Simulation summary

| Crystal | Symmetry | System | observed | Theory | Enthalpy of formation [eV atom⁻¹] |
|---|---|---|---|---|---|
| ZnSiCl | No. 164 | - | - | r2SCAN+rVV10 | -0.62 |
| Pd6YCa | No. 123 | - | - | DFT-r2SCAN | -0.70 |
| K5Na(IO3)6 | P3 | no spin | - | DFT-r2SCAN | -1.01 |
| Sn8Zr3O22 | No. 4 | - | - | DFT-r2SCAN | -2.34 |
| AuPS4 | No. 5 | - | - | optB86b-vdW | -0.12 |
| TaThN3 | No. 221 | - | - | DFT-r2SCAN | -1.49 |
| Pd6CaSb | No. 225 | - | - | DFT-r2SCAN | -0.49 |
| Ni2BaGe2 | No. 139 | - | - | DFT-PBE | -0.47 |
| CuRhNdGe2 | No. 119 | - | - | DFT-r2SCAN | -0.71 |
| CuNdO2 | No. 194 | - | - | DFT-r2SCAN | -2.45 |
| BN | P63/mmc | - | formation enthalpy -254.4 kJ/mol (hexagonal, 298 K) | HSE06+D3 | -1.34 |
| Cu3Rb3As2 | No. 166 | - | - | r2SCAN+rVV10 | -0.35 |
| Al2PtLi | No. 225 | - | - | r2SCAN+rVV10 | -0.86 |
| LuN | Fm-3m | - | formation enthalpy -339 kJ/mol (rock salt) | DFT-PBE | -1.76 |
| OsZr | No. 221 | - | - | DFT-r2SCAN | -0.63 |
| VTaO5 | No. 62 | - | - | DFT-r2SCAN | -2.83 |